Calculated properties

the reaction CH2C* → CH2* + C* on Mo(111)
functional: harmonic transition-state theory on optB88-vdW//rev-vdW-DF2
remark: the same calculation in rev-vdW-DF2 missed its lab check on barriers
base-10 logarithm of the forward reaction rate constant in s⁻¹ at 200 °C: 3.9
base-10 logarithm of the forward reaction rate constant in s⁻¹ at 300 °C: 5.5
base-10 logarithm of the forward reaction rate constant in s⁻¹ at 400 °C: 6.6
log10 of the reverse rate constant in s⁻¹ at 300 °C, per site at unit coverages: 7.0